{"formula": "Si2Cl6 decomposition (Si2Cl6* → 2 SiCl3*) on Si-terminated CoSi2(111) predosed with 1.8 PF3 per nm²", "case": "1.12 nm² of surface per periodic cell", "xc": "harmonic transition-state theory on RPBE//rev-vdW-DF2", "remark": "a lower path, on which other bonds change too, may exist; only an estimate, as no saddle converged; may be too fast, as any rise to the separated fragments isn't counted", "log10(sr) at 300 °C, with sr the reactive sticking coefficient without blocking by the layer": -36.7}
{"formula": "Al(CH3)3* → Al(CH3)2* + CH3* step on acac-precovered Ru(0001) (2.5 acac nm⁻²)", "case": "1.59 nm² cell, acac: acetylacetonate", "xc": "harmonic transition-state theory on r2SCAN+rVV10//rev-vdW-DF2", "remark": "the same calculation in rev-vdW-DF2 missed its lab check on clean surfaces' barriers; the barrier may be too low, as DFT didn't follow the whole path; any barrier to entering the layer is left out; the saddle is mainly another motion than the bond's breaking; may be too fast, as any rise to the separated fragments isn't counted", "log10(sr) at 300 °C, with sr the reactive sticking coefficient without blocking by the layer": 0.0}
{"formula": "reaction chd* → cyclo[CH2CHCHCHCHCH]* + H* on Ir(111) precovered with 2.9 PF3 per nm²", "case": "1.03 nm² cell, chd: 1,3-cyclohexadiene", "xc": "harmonic transition-state theory on optB88-vdW//rev-vdW-DF2", "remark": "the same calculation in rev-vdW-DF2 missed its lab check on clean surfaces' barriers; any barrier to entering the layer is left out; may be too fast, as any rise to the separated fragments isn't counted", "log10(sr) at 300 °C, with sr the reactive sticking coefficient without blocking by the layer": 0.0}
{"formula": "SiH2I–I bond-breaking step SiH2I2* → SiH2I* + I* on Si-terminated t-WSi2(112) with 9.6 CO nm⁻² preadsorbed", "case": "1.24 nm² of surface per periodic cell", "xc": "harmonic transition-state theory on optB88-vdW//rev-vdW-DF2", "remark": "the same calculation in rev-vdW-DF2 missed its lab check on clean surfaces' barriers; the layer has a lower arrangement that the search missed; the barrier may be too high, as the path starts above the reactants' lowest state; the surface itself rearranges; counts from the reactant's rearranged layer; the top may be too high, as its layer is in a higher form than the reactant's; the search may have missed a lower arrangement of the layer; may include a further rebuilding of the surface; the layer is metastable; only an estimate, as no saddle converged", "log10(sr) at 300 °C, with sr the reactive sticking coefficient without blocking by the layer": -12.7}
{"formula": "CH3CH2OH(ads) → CH2CH2OH(ads) + H(ads) on Mo(110) at a C6H6 precoverage of 1.7 nm⁻²", "case": "1.75 nm² of surface per periodic cell", "xc": "harmonic transition-state theory on RPBE//rev-vdW-DF2", "remark": "any barrier to entering the layer is left out", "log10(sr) at 300 °C, with sr the reactive sticking coefficient without blocking by the layer": -12.9}
{"formula": "the reaction AlH(CH3)2* → Al(CH3)2* + H* on Al-terminated Al3Ti(110) precovered with 8.6 Br per nm²", "case": "1.4 nm² cell", "xc": "harmonic transition-state theory on r2SCAN+rVV10//rev-vdW-DF2", "remark": "the same calculation in rev-vdW-DF2 missed its lab check on clean surfaces' barriers; the layer has a lower arrangement that the search missed; the surface itself rearranges; counts from the reactant's rearranged layer; may include a further rebuilding of the surface; a lower path, on which other bonds change too, may exist; any barrier to entering the layer is left out", "log10(sr) at 300 °C, with sr the reactive sticking coefficient without blocking by the layer": -1.0}
{"formula": "the reaction SiHCl3* → SiHCl2* + Cl* on Co/Si-terminated CoSi(100) precovered with 20.5 Co per nm²", "case": "1.17 nm² cell", "xc": "harmonic transition-state theory on RPBE//rev-vdW-DF2", "remark": "further bonds break past the saddle", "log₁₀ of the surface reaction probability per collision from the gas phase at 300 °C": -11.9}
{"formula": "decomposition of AlH3(N(CH3)3)* into AlH2(N(CH3)3)* and H* on Rh(111) with a preadsorbed Cl layer of 6.0 nm⁻²", "case": "1.01 nm² of surface per periodic cell", "xc": "harmonic transition-state theory on rev-vdW-DF2", "remark": "this method missed its lab check on clean surfaces' barriers; the saddle has no imaginary mode on a rigid slab; the saddle is mainly another motion than the bond's breaking; may be too fast, as any rise to the separated fragments isn't counted", "log10(sr) at 300 °C, with sr the reactive sticking coefficient without blocking by the layer": 0.0}